With GGA-PBEsol, we obtain for a (110) slab of Ba<sub>4</sub>PbAt<sub>4</sub> [C2/m] (slab thickness = 9.6 Å) a calculated minimum direct energy gap of 0.575 eV.
With WC, we obtain for the (001) surface of BaTeS3 [Pnma] (5.5 Å film) a calculated minimum direct energy gap of 2.091 eV.
With HSE, we obtain for the (100) surface of CaCu2GeSe4 [I-42m] (12.2 Å film) a calculated minimum direct energy gap of 1.920 eV.
With r²SCAN+rVV10, we obtain for a (100) slab of Fr<sub>2</sub>VOF<sub>5</sub> [I4mm] (slab thickness = 6.3 Å) a calculated minimum direct energy gap of 3.381 eV.
With HSE, we obtain for a (11-20) slab of In<sub>3</sub>Ga<sub>2</sub>P<sub>4</sub>Sb [R3m] (slab thickness = 4.1 Å) a calculated minimum direct energy gap of 2.428 eV.
With GGA-PBEsol, we obtain for Pb<sub>2</sub>CdSe<sub>2</sub>Te [P-3m1] a calculated minimum direct energy gap of 0.692 eV.
With HSE, we obtain for CdZn<sub>4</sub>S<sub>2</sub>Se<sub>3</sub> [R3m] a calculated minimum direct energy gap of 2.296 eV.
With HISS+SOC, we obtain for a (100) slab of AgIn<sub>2</sub>AsSe<sub>2</sub> [I-4m2] (slab thickness = 10.7 Å) a calculated minimum direct energy gap of 0.433 eV.
Calculations on the (100) surface of Li2SnO3 [Cmc21] (10.1 Å film) with HSE06@PBE yield a calculated minimum direct energy gap of 3.931 eV.
Calculations on a (11-20) slab of GaAl<sub>3</sub>BAs<sub>5</sub> [R3m] (slab thickness = 3.9 Å) with HSE yield a calculated minimum direct energy gap of 2.401 eV.
With HSE, we obtain for a (11-20) slab of ordered In<sub>0.5</sub>Al<sub>0.5</sub>Te [R3m] (slab thickness = 10.1 Å) a calculated minimum direct energy gap of 0.758 eV.
With mTASK, we obtain for YInSe<sub>3</sub> [R3m] a calculated minimum direct energy gap of 1.890 eV.
With HSE, we obtain for GaAl<sub>2</sub>PSb<sub>2</sub> [Imm2] a calculated minimum direct energy gap of 1.269 eV.
With sX-LDA, we obtain for BaBF<sub>5</sub> [Pmn2<sub>1</sub>] a calculated minimum direct energy gap of 9.718 eV.
Calculations on a 2D form of ordered SnS<sub>1.6</sub>Se<sub>0.4</sub> [C2/m] (2-layer) with HSE06+D3(BJ) yield a calculated minimum direct energy gap of 1.773 eV and a hole effective mass (harmonic mean over directions) of 0.427 m₀.
With LDA, we obtain for the (100) surface of Sc2S2Se [Immm] (14.9 Å film) a calculated minimum direct energy gap of 1.236 eV.